Calculated properties

Pt2CuGa (Fmmm) | vdW-DF3-opt2 | DOS near EF (about ±0.4 eV) 0.252 states/eV per atom
Ti4MoWAl6 (#12) | r2SCAN+D3(BJ)-ATM | DOS near EF (about ±0.4 eV) 0.575 states/eV per atom